Simulation summary

Calculations on In2Ga3AsN4 (space group P1, no. 1) (uniaxial strain ε = +0.8% along [001]) with PBE (remark: doubtful: the gap is so narrow that the bands may be inverted) yield a hole mass (harmonic mean over directions) of 0.094 m_e.
Calculations on HfZr3O8 (space group Pmm2, no. 25) (uniaxial strain ε = -2.4% along [010]) with PBEsol yield a hole mass (harmonic mean over directions) of 1.152 m_e, an energy relative to the unstrained cell of 5.077 meV/atom and a uniaxial stress, positive in tension of -6.004 GPa.